Computed values

compound & case & theory & remark & result \\
\hline
interstitial H in amorphous In-Zn oxide (In:Zn = 5:1) & mean over sites & r2SCAN + transition-state theory & a learned potential made the glass; not checked against measurements & log10 of the lowest-barrier hop's rate per second (charge +1, the proton moves to another O, at 100 °C) 5.4; log10 of the lowest-barrier hop's rate per second (charge +1, the proton moves to another O, at 250 °C) 7.5; log10 of the lowest-barrier hop's rate per second (charge +1, the proton moves to another O, at 400 °C) 8.7 \\
V_OH defect (one H inside an O vacancy) in a-In-Ga-Zn-O with In:Ga:Zn = 2:1:1 & mean value over the sites & DD-PBE0 + transition-state theory with r2SCAN prefactors & a learned potential made the glass; not checked against measurements & log10 of the lowest-barrier hop's rate per second (charge +1, H moves among the metals, at 100 °C) -10.1; log10 of the lowest-barrier hop's rate per second (charge +1, H moves among the metals, at 250 °C) -3.4; log10 of the lowest-barrier hop's rate per second (charge +1, H moves among the metals, at 400 °C) 0.3 \\
interstitial H$_2$ molecule in a-InGaZnO of composition In:Ga:Zn = 1:3:6 & averaged over sites lining the voids & DD-PBE0 + transition-state theory with r2SCAN prefactors & a learned potential made the glass; not checked against measurements & log10 of the lowest-barrier hop's rate per second (charge 0, from H2 to one H on metal and a hydroxyl, at 100 °C) 5.3; log10 of the lowest-barrier hop's rate per second (charge 0, from H2 to one H on metal and a hydroxyl, at 250 °C) 7.1; log10 of the lowest-barrier hop's rate per second (charge 0, from H2 to one H on metal and a hydroxyl, at 400 °C) 8.1 \\
interstitial H$_2$ molecule in a-InGaZnO of composition In:Ga:Zn = 1:1:2 & averaged over sites lining the voids & HSE06 (relaxed in HSE06) + transition-state theory with r2SCAN prefactors & a learned potential made the glass; not checked against measurements & log10 of the lowest-barrier hop's rate per second (charge 0, from H2 to one H on metal and a hydroxyl, at 100 °C) 5.6; log10 of the lowest-barrier hop's rate per second (charge 0, from H2 to one H on metal and a hydroxyl, at 250 °C) 7.3; log10 of the lowest-barrier hop's rate per second (charge 0, from H2 to one H on metal and a hydroxyl, at 400 °C) 8.3 \\
H interstitial in an amorphous Ga-Zn mixed oxide (Ga:Zn = 1:1 by moles of metal) & mean value over the sites & DD-PBE0 + transition-state theory with r2SCAN prefactors & a learned potential made the glass; not checked against measurements & log10 of the lowest-barrier hop's rate per second (charge +1, the proton moves to another O, at 100 °C) 3.5; log10 of the lowest-barrier hop's rate per second (charge +1, the proton moves to another O, at 250 °C) 6.1; log10 of the lowest-barrier hop's rate per second (charge +1, the proton moves to another O, at 400 °C) 7.6 \\
an interstitial H2 molecule in amorphous InGaZnO4 & mean over sites beside voids & HSE06 + transition-state theory with r2SCAN prefactors & a learned potential made the glass; not checked against measurements & log10 of the lowest-barrier hop's rate per second (charge 0, from H2 to one H on metal and a hydroxyl, at 100 °C) 6.2; log10 of the lowest-barrier hop's rate per second (charge 0, from H2 to one H on metal and a hydroxyl, at 250 °C) 7.8; log10 of the lowest-barrier hop's rate per second (charge 0, from H2 to one H on metal and a hydroxyl, at 400 °C) 8.7 \\
interstitial H in amorphous In-Ga-Zn oxide (In:Ga:Zn = 3:1:2) & mean over sites & HISS + transition-state theory with r2SCAN prefactors & a learned potential made the glass; not checked against measurements & log10 of the lowest-barrier hop's rate per second (charge +1, the proton moves to another O, at 100 °C) 3.9; log10 of the lowest-barrier hop's rate per second (charge +1, the proton moves to another O, at 250 °C) 6.5; log10 of the lowest-barrier hop's rate per second (charge +1, the proton moves to another O, at 400 °C) 7.9 \\
molecule of H$_2$ occupying an interstice in an amorphous oxide of Ga and Zn in the atomic ratio 2:1 & averaged over sites lining the voids & r2SCAN + transition-state theory & a learned potential made the glass; not checked against measurements & log10 of the lowest-barrier hop's rate per second (charge 0, from H2 to one H on metal and a hydroxyl, at 100 °C) 2.6; log10 of the lowest-barrier hop's rate per second (charge 0, from H2 to one H on metal and a hydroxyl, at 250 °C) 5.2; log10 of the lowest-barrier hop's rate per second (charge 0, from H2 to one H on metal and a hydroxyl, at 400 °C) 6.6 \\